| crystal | theory | remark | ETS − EIS, with the adsorbed reactant as initial state [eV] |
|---|---|---|---|
| the reaction Mo(CH3C(O)CHC(CH2)O)* → Mo* + CH3C(O)CHC(CH2)O* on Mo(111) | r2SCAN+rVV10//rev-vdW-DF2 | the same calculation in rev-vdW-DF2 missed its lab check; the barrier may be far too high, as the path may not begin at the reactant's lowest pose | 0.38 |